compound  space group  system  functional  remark  defect formation energy at mid-gap [eV]  most stable charge state with the Fermi level at midgap [e]
zinc-blende GeSi  F-43m, No. 216  oxygen atom occupying a germanium lattice site, using elemental reference phases for the atomic chemical potentials  r2SCAN with HSE06 band edges  not checked against measurements  -0.51  0.00